DFT results

r2SCAN+rVV10 predicts that the diamond cubic elemental tin(100) surface has an ionization potential of 4.48 eV. In the lab, Sn (α, Fd-3m) shows an ionisation energy of 4.51 eV (photothreshold).
r²SCAN predicts that Sc2TiN3 (space group C2/m) has a Wulff-averaged surface energy of 1.39 J/m2, an equilibrium crystal shape (ECS) flatness of 1, an equilibrium crystal shape (ECS) elongation of 1, a sphericity (Wulff construction) of 0.81 and a formation energy E_f of 5 nm NPs of -1.964 eV per atom.
r²SCAN gives NaLa4Te5 (space group Immm) (remark: +2.16 eV on another face) a r2SCAN-calculated ΔΔE_ads(H − Cl) of 2.40 eV.
the study of adsorption in BEEF-vdW (on RPBE's structures) predicts that the (110) facet of Zr₂N (zirconium nitride) (space group P4₂/mnm) has a BEEF-vdW uncertainty in the adsorption energy of CO of 0.20 eV.